Computed values

At the optB88-vdW//r²SCAN+rVV10 level, the reaction WOCl4 → WOCl3* + Cl* at a full inhibitor layer of (dimethylamino)trimethylsilane (bound by SiMe3(NMe2) → SiC5H14N* + ½ H2; 2.0 per nm²), less one molecule per cell, on clean W(110) (slab cell with a surface area of 1.48 nm²) (remark: not checked against measurements) shows a ΔE, separated reactants → adsorbed products of -6.12 eV.
According to optB88-vdW//r²SCAN+rVV10, the reaction O-H* + MoO2Cl2 → O-MoO2Cl* + HCl on aminated monoclinic HfO2(001), with 3.8 bridging NH2 and 3.8 bridging OH per nm² (1.06 nm² cell) (remark: r2SCAN+rVV10 missed its lab check on barriers; a lower path may exist; the products lie above the transition state; the saddle may be that of another motion; the slab has a lower form) has a reaction barrier from the adsorbed state of 0.99 eV and a saddle-point energy relative to the isolated reactants of -0.70 eV.
At the transition-state theory on optB88-vdW//r²SCAN+rVV10 level, the reaction O-H* + Ru(C6H6)(chd) → O-Ru(C6H6)(chd·H)* (Ru(C6H6)(chd) = (benzene)(1,3-cyclohexadiene)ruthenium) on hydroxylated m-ZrO2(-111) slab carrying 4.5 bridging OH per nm² (at a gas pressure of 10 Pa, in a 1.33 nm² simulation cell) (remark: r2SCAN+rVV10 missed its lab check on sticking probabilities; a lower path may exist; the saddle may be that of another motion; with estimated vibrations) shows an Arrhenius parameter E_a for the rate constant from the adsorbed state at 250 °C of 1.06 eV, a log10(k/s⁻¹) from the adsorbed state at 250 °C of 1.8, a log k_b (base 10, backward reaction, s⁻¹) at 250 °C of 10.5 and a log10 of the site-normalised forward rate (s⁻¹) at 250 °C, reverse step neglected of -3.4.
According to transition-state theory on HSE06-D3(BJ)//r²SCAN+rVV10, the reaction [C6H6N]* + ZnEt2 → Et* + [C6H6N]ZnEt (ZnEt2 = diethylzinc) at a full inhibitor layer of aniline (bound by aniline + OH* → C6H6N* + H2O; 4.5 per nm²) on amorphous Al2O3 with 7.2 OH/nm² (at a gas pressure of 10 Pa, in a 1.11 nm² simulation cell) (remark: not checked against measurements; a higher saddle may lie on the way; one patch of a glass that a learned potential made; the slab has a lower form; with estimated vibrations) has a log10(k/s⁻¹) from the adsorbed state at 250 °C of -13.0.
According to optB88-vdW//r²SCAN+rVV10, the reaction Si-H* + MoF6 → Si-F* + MoHF5 on 2×1 reconstruction of the Si0.5Ge0.5 (100) surface terminated with one hydrogen per dimerized atom (slab cell with a surface area of 1.22 nm²) (remark: r2SCAN+rVV10 missed its lab check on barriers; an electron probably moves on adsorption; one random arrangement of the alloy; the path was followed in a higher electronic state) has a reaction barrier from the adsorbed state of 0.96 eV.
According to transition-state theory on ωB97M-V//r²SCAN+rVV10, the reaction Ru(tmm)(CO)3 → Ru(tmm)(CO)2* + CO (Ru(tmm)(CO)3 = tricarbonyl(trimethylenemethane)ruthenium) at a full inhibitor layer of butanethiol (bound by BuSH + OH* → C4H9S* + H2O; 5.8 per nm²), less one molecule per cell, on hydroxylated h-La2O3(0001) with 10.0 OH nm⁻² (at a gas pressure of 10 Pa, in a 1.20 nm² simulation cell) (remark: not checked against measurements; from a constrained structure, not a true saddle; the final products' energy is unknown; the slab has a lower form; the surface has many forms, and lower ones may exist; with estimated vibrations) has a log10 of the net rate per site in s⁻¹ at 150 °C, ignoring competing reactions of -41.4, a log10 of the net rate per site in s⁻¹ at 250 °C, ignoring competing reactions of -33.7 and a log10 of the net rate per site in s⁻¹ at 350 °C, ignoring competing reactions of -28.5.
At the r²SCAN+rVV10 level, the reaction MoOCl4 → MoOCl3* + Cl* on clean Ru(10-10) (slab cell with a surface area of 0.92 nm²) (remark: not checked against measurements; other bonds change too; r2SCAN+rVV10's magnetism here may be an artefact) shows a ΔE_r for forming the adsorbed products from the non-interacting reactants, with the surface annealed of -7.27 eV.
At the transition-state theory on optB88-vdW//r²SCAN+rVV10 level, the reaction C8H17S* → C8H16 + SH* at a full inhibitor layer of 1-octanethiol (bound by OctSH → C8H17S* + ½ H2; 5.6 per nm²) on clean TiN(100) (slab cell with a surface area of 1.78 nm²) (remark: r2SCAN+rVV10 missed its lab check on layers' densities and losses; with estimated vibrations) shows a log10 of the net rate per site in s⁻¹ at 150 °C, ignoring competing reactions of -21.0, a log10 of the net rate per site in s⁻¹ at 250 °C, ignoring competing reactions of -14.4, a log10 of the net rate per site in s⁻¹ at 350 °C, ignoring competing reactions of -9.9 and a log10 of the net rate per site in s⁻¹ at 450 °C, ignoring competing reactions of -6.7.
At the rev-vdW-DF2//r²SCAN+rVV10 level, the reaction Ru(acac)(CO)2* + H2 → RuH(CO)2* + Hacac on amorphous WO3 with 4.1 OH per nm² (a model of tungsten's native oxide), carrying the product of O-H* + Ru(acac)2(CO)2 → O-Ru(acac)(CO)2* + Hacac (1.46 nm² cell) (remark: not checked against measurements; one patch of a glass that a learned potential made; the precursor's own reaction is doubtful) shows a ΔE, separated reactants → adsorbed products of 0.16 eV, a reaction energy from the separated reactants to the separated products of 0.60 eV and an energy of desorption of the volatile product of 0.44 eV.
According to transition-state theory on ωB97M-V//r²SCAN+rVV10, H2 adsorbed on methylated amorphous SiO2 (a model of SiOCH), with 2.8 Si-CH3 and 1.4 OH per nm², carrying the product of Mo(CO)6 → Mo(CO)5* + CO (at a gas pressure of 10 Pa, in a 1.45 nm² simulation cell) (remark: not checked against measurements; one patch of a glass that a learned potential made; the slab may have a lower form) has a log10 of the equilibrium fractional coverage by the intact molecule at 250 °C, ignoring reactions of -7.1.
At the transition-state theory on ωB97M-V//r²SCAN+rVV10 level, the reaction N-H* + Ir(acac)3 → N-Ir(acac)2* + Hacac (Ir(acac)3 = tris(acetylacetonato)iridium) on amorphous Si3N4 film surface with NH2 and NH site densities of 4.3 and 4.3 nm⁻², respectively (at a gas pressure of 10 Pa, in a 2.33 nm² simulation cell) (remark: not checked against measurements; its edge-sharing tetrahedra may be unusually reactive; one patch of a glass that a learned potential made; the slab has a lower form) shows an E_a,des of the gaseous product at 250 °C (Arrhenius) of 1.36 eV and a decadic logarithm of the rate constant for release of the gaseous product from the surface in s⁻¹ at 250 °C of 6.9.
According to ωB97M-V//r²SCAN+rVV10, the reaction N-H* + Hf(MeCp)2Me(OMe) → N-Hf(MeCp)2Me* + MeOH (Hf(MeCp)2Me(OMe) = methoxo(methyl)bis(methylcyclopentadienyl)hafnium) on NH2/H-terminated Si(100)-(2×1) (one of each per dimer, all NH2 on the same side of the dimer row) (slab cell with a surface area of 1.18 nm²) (remark: not checked against measurements) has a ΔE, separated reactants → adsorbed products of -0.27 eV, a reaction energy from the separated reactants to the separated products of 0.23 eV, an overall reaction energy, separated reactants to separated products (annealed surface) of -0.01 eV and an energy of desorption of the volatile product of 0.50 eV.